Calculated properties

We ran r2SCAN+rVV10 on PtSnMoTe6 (P3m1) and found that its DOS within ~0.2 eV of EF is 0.507 states/eV per atom.

When CdPbTeO6 (P312) (keeping the MnPbTeO6 lattice) is calculated with MS-B86bl, the DOS within ~0.2 eV of EF is 0.446 states/eV per atom.

When Ta3MoN2 (P3m1) (+3% biaxial strain in the (0001) plane) is calculated with r2SCAN+SOC, the DOS within ~0.2 eV of EF is 0.500 states/eV per atom, the strain energy is 19.95 meV per atom and the average of the two in-plane principal stresses (tension taken as positive) is 8.319 GPa.

We ran GGA-PBEsol on Au3Al (I4/mmm) (keeping the Pd3Al lattice) and found that its DOS within ~0.2 eV of EF is 0.274 states/eV per atom and its average Fermi velocity is 11.99 10⁵ m/s.